According to RPBE, diffusion of Ni in bulk bcc W (remark: the same calculation in r2SCAN missed its lab check) has a relative energy of substitutional Ni, referenced to the most stable Ni state there of 0.00 eV, an excess energy of the Ni_W–V_W defect complex over the most favorable Ni state there of 2.97 eV and an energy difference between the Ni interstitial or interstitialcy and the most stable state of Ni there of 5.55 eV.